substitutional phosphorus on an ruthenium site in a-Ru70Ta30, averaged over sites by RPBE on r2SCAN geometries (remark: not checked against measurements; a learned potential made the glass; sites were chosen for an easy hop of the host's atom) → binding energy to a neighbouring Ru vacancy (positive if they attract) 0.20 eV, barrier to hop into a neighbouring Ru vacancy 0.33 eV
V-for-Ru substitution in amorphous Ru46W28N26, averaged over sites by RPBE on r2SCAN geometries (remark: not checked against measurements; a learned potential made the glass; some hops don't start from their lowest state; some hops differ from the host atom's; only 2 sites gave a value; sites were chosen for an easy hop of the host's atom) → binding energy to a neighbouring Ru vacancy (positive if they attract) 0.06 eV
substitutional silicon on an ruthenium site in a-Ru50Ti50, averaged over sites by PBEsol on r2SCAN geometries (remark: not checked against measurements; a learned potential made the glass; sites were chosen for an easy hop of the host's atom) → binding energy to a neighbouring Ru vacancy (positive if they attract) -0.11 eV, barrier to hop into a neighbouring Ru vacancy 0.55 eV
substitutional zinc on an ruthenium site in a-Ru50Zr50, averaged over sites by r²SCAN (remark: not checked against measurements; a learned potential made the glass; some hops differ from the host atom's; sites were chosen for an easy hop of the host's atom) → binding energy to a neighbouring Ru vacancy (positive if they attract) -0.15 eV
Pd on Ru's site in amorphous Ru70Ta30, mean over sites by RPBE on r2SCAN geometries (remark: not checked against measurements; a learned potential made the glass; sites were chosen for an easy hop of the host's atom) → binding energy to a neighbouring Ru vacancy (positive if they attract) 0.19 eV, barrier to hop into a neighbouring Ru vacancy 0.23 eV